Calculated properties

nickel titanium (Fd-3m, No. 227), spin-unpolarized | r²SCAN | density 6.56 g/cm³ | cohesive energy per atom 5.00 eV atom⁻¹ | DOS(EF) 0.824 per eV per atom; vs lab value: TiNi (austenite, Pm-3m): density 6.45 g/cm³